DFT results

According to r²SCAN, LuBi2O4I [P4/mmm, No. 123] (at a temperature of 300 K) has a median free path (heat carriers) of 15 nm, a median speed (heat carriers) of 1.9 km/s and a median lifetime (heat carriers) of 9.4 ps.
According to r²SCAN, BaGeTeO6 [P-31c, No. 163] has a mean on site force constant (Ba) of 90 N/m, a mean on site force constant (Ge) of 425 N/m, a mean on site force constant (Te) of 765 N/m and a mean on site force constant (O) of 245 N/m.
At the r²SCAN level, SrLa2Zn6 [P6/mmm, No. 191] shows a percent change of axes for 1 percent of volume (a) of 0.17 and a percent change of axes for 1 percent of volume (c) of 0.67.
According to r2SCAN and r2SCAN+rVV10, Ag2CdSiTe4 [I-42m, No. 121] has a highest polar longitudinal frequency of 359 cm-1.
At the r2SCAN+U level, MnFeSiO4 [Pnma, No. 62] (at a temperature of 300 K) shows a median speed (heat carriers along the best direction) of 2.4 km/s and a median lifetime (heat carriers along the best direction) of 2.7 ps.
According to r2SCAN+rVV10 and HSE06, copper(II) hydroxyfluoride [P2_1/c, No. 14] has a highest polar longitudinal frequency of 3372 cm-1.
According to r²SCAN, wurtzite MgO [P63mc] (at 300 K) has a frequency below which heat is carried in 100 nm grains (50%) of 210 cm-1 and a frequency below which heat is carried in 100 nm grains (90%) of 373 cm-1.
At the r²SCAN level, Cd2SnGeP4 [I-4, No. 82] shows a largest longitudinal e of 0.08 C/m², a largest longitudinal d of 0.9 pC/N, a largest shear d of 2.5 pC/N, a size of hydrostatic d of 0.0 pC/N, a largest longitudinal g of 7.5 mV m/N and a largest thickness coupling k2 of 0.0 %.